Simulation summary

HSE06 run on near-interfacial V_O defect containing 2 added H atoms, a-SiO2 on a-InGaZnO4, depth in a-SiO2 = 5.6 Å, relative to interface 1 (remark: one site in one model; one charge is only metastable; the passivant doesn't stay bonded at the defect; includes a wider rearrangement of the stack; an unsure charge correction; this method missed its lab check) finished: ε(+4/+3) − E_VBM, a-InGaZnO4 = 4.51 eV, ε(+4/+2) − E_VBM, a-InGaZnO4 = 2.75 eV
HISS run on interstitial O near the interface of amorphous Al2O3 on amorphous InGaZnO4, 1.5 Å into the amorphous InGaZnO4 from interface 1, bonded to 1 O at charge +2, bonded to 1 Al + 1 Ga at charge -2 (remark: one site in one model; includes a wider rearrangement of the stack; the defect moves or rebonds away from this site; not converged with the cell's size; its depth differs with its charge; the same calculation in HSE06 missed its lab check) finished: ε(+1/-2) − E_VBM, a-InGaZnO4 = 1.71 eV